DFT results

Q: What does HSE06 give for substitutional niobium on the silicon site in quartz (SiO2) in P3221 (charge 0, spin 1/2, about C2 symmetry, nucleus: O with 2 Si at 1.62 Å, 3.49 Å from the atom with the most spin, mean of 2 alike)?
A: The ¹⁷O isotropic hyperfine coupling constant is -1.91 MHz, the ¹⁷O dipolar hyperfine coupling T (A∥ = a_iso + 2T) is -0.36 MHz, the e²qQ/h for ¹⁷O is -5.39 MHz, the asymmetry parameter of the electric-field-gradient (EFG) tensor is 0.28, the Voronoi spin population of the atom is 0.004 electrons and the p contribution to the site's PAW-sphere spin magnetisation is 0.001 electrons.

Task: estimate the RPBE ΔSCF on r²SCAN+rVV10 geometries result for a surface Mo atom (bonded to 10 Mo, and to Cl and Al of the adsorbate; 0.1 Å above the adsorbate-free surface's top heavy atom) beside intact adsorbed AlCl3 on bare Mo(110) (coverage 0.89 per nm²) (remark: its lab check passed, but had no case like this; at best metastable, as a reacted form is lower).
Answer: Mo 3d5/2 binding energy (referenced to the Fermi level, calibrated to one measured line) 227.87 eV and XPS chemical shift of Mo 3d5/2 from the substrate component -0.03 eV

Q: What does r²SCAN+rVV10 give for the removal of one surface atom as MoF6(g) on monolayer MoS2 with 5.7 × 10¹⁴ cm⁻² of its sulfur atoms replaced by fluorine (surface unit cell of 1.40 nm²) (remark: not checked against measurements; a rebuilt layer, which a real surface needn't reach; an upper bound)?
A: The removal energy at the easiest site found, with any ligands taken from the surface is 14.25 eV.

Task: estimate the r²SCAN-D4//ωB97X-D3(BJ) result for the gas-phase reaction of Ru(CO)3 with NH3 giving the oxidative-addition product RuH(NH2)(CO)3 (remark: the same calculation in ωB97M-V missed its lab check on transition metals' reaction enthalpies).
Answer: ΔrH(298 K) -130.5 kJ mol⁻¹

Task: estimate the r2SCAN result for an O vacancy near the interface of HfO2/SiO2 on Si(001) (4.5 Å into the amorphous HfO2 from interface 2, the first interface of SiO2 with HfO2, total charge +1, reaction: H in the O vacancy → the vacancy + H on a nearby anion) (remark: one path at one site in one model; only H's modes are counted; not checked against measurements).
Answer: ΔE_ZPE‡ (forward, H) -0.082 eV, ZPE correction to the forward barrier (D) -0.058 eV, ΔE_ZPE,rev (H) -0.153 eV, ZPE correction to the reverse activation energy (D) -0.109 eV, ZPE correction to ΔE_rxn with ordinary hydrogen (protium) 0.072 eV and zero-point energy contribution to ΔE of reaction, with deuterium 0.051 eV

Q: What does rev-vdW-DF2 give for SiHMe3 adsorbed on bare Ir(111) (coverage 0.98 per nm², reacted: split into SiC3H9 (on Ir) and H (on Ir), 1 Si-H bond opened) (remark: the same calculation in r2SCAN+rVV10 missed its lab check; other products may be lower)?
A: The reactive adsorption energy E_ads vs. gas-phase adsorbate (more negative = stronger binding) is -1.62 eV.

Task: estimate the HSE06 result for oxygen interstitial near the heterointerface of an amorphous SiO2 film on amorphous InGaZnO4 (3.2 Å into the amorphous InGaZnO4 from interface 2, bonded to 2 In + 1 O at charge +1, bonded to 3 In + 1 Zn at charge -2) (remark: one site in one model; includes a wider rearrangement of the stack; this method missed its lab check; includes rebonding).
Answer: unrelaxed trap level (+1 → 0, initial-state geometry) above the valence band top of amorphous InGaZnO4 3.38 eV, E(q = 0, geometry of q = +1) − E(q = 0, relaxed geometry) 1.85 eV, unrelaxed trap level (0 → +1, initial-state geometry) above the valence band top of amorphous InGaZnO4 0.08 eV, E(q = +1, geometry of q = 0) − E(q = +1, relaxed geometry) 1.44 eV and mass-weighted structural difference between the equilibrium geometries in charge states +1 and 0 12.0 amu^½ Å

Q: What does RPBE on rescaled r²SCAN geometries give for an unsupported (100) film with a thickness of 1.14 nm, made of Rh in Fm-3m (6 monolayers) (remark: this method missed its lab check on elements' work functions)?
A: The electron work function is 4.88 eV.